Calculated properties

## AuGaO2 [P63/mmc, #194], at 300 K
r2SCAN meta-GGA results
3rd-order/2nd-order force ratio in percent for thermal displacements with classical statistics: 17
four-phonon scattering as a percentage of all scattering of heat-carrying phonons: 11
percentage of κ_lat carried by phonon coherences: 1

## PtGeSeS2 [C2/m, #12], positive charge carriers (holes)
r²SCAN + spin-orbit coupling results
remark: The undoped crystal's own electrons and holes change the coefficient by 10 μV/K or more up to 10¹⁸ per cm³ at 900 K, and the second set's often at heavier doping and lower temperature too. Those values hang on the gap, and on giving electrons and holes the same relaxation time. r2SCAN usually makes a gap too narrow. HSE06 gives these bands a gap of 1.72 eV
thermopower at 300 K for a doping level of 1e+18 cm⁻³: 493 μV K⁻¹
thermopower at 300 K for a doping level of 1e+19 cm⁻³: 297 μV K⁻¹
thermopower at 300 K for a doping level of 1e+20 cm⁻³: 121 μV K⁻¹
thermopower at 300 K for a doping level of 1e+21 cm⁻³: 37 μV K⁻¹